First-principles data

Formula, System, Theory, Number of vacant S sites left, Number of vacant W sites left, "Number of atoms left out of place (interstitial, shifted or on another element's site)", Number of atoms that took a like atom's site, Final distance of the struck atom from its site [Å]
tungsten disulfide, "PKA on the W sublattice, 2H polytype, 6-fold S-coordinated, 150-atom supercell at 0 K, r2SCAN+rVV10 lattice constants, recoil along [0.69 0.31 -1 -0.51], 31° from the nearest bond direction, impact parameter 1.2 Å to the S atom 2.1 Å ahead, single trajectory at a 17.2 eV recoil", r2SCAN molecular dynamics, 0.00, 1, 1, 0.00, 3.0